Calculated properties

According to a fit to the RPA's screening (on r2SCAN's bands), rhombohedral Ag1 As2 Cs2 K3 (space group R-3m) has a reciprocal screening length of 1.11 Å⁻¹.

At the a fit to the RPA's screening (on r2SCAN's bands) level, hexagonal lanthanum oxide fluoride (space group P-62m) shows a reciprocal screening length of 1.45 Å⁻¹.

At the a fit to the RPA's screening (on r2SCAN's bands) level, monoclinic As2 Ra3 S8 (space group C2/c) shows a reciprocal screening length of 1.23 Å⁻¹.

According to a fit to the RPA's screening (on r2SCAN's bands), tetragonal H4 K2 Pd1 (space group I4/mmm) has a reciprocal screening length of 1.18 Å⁻¹.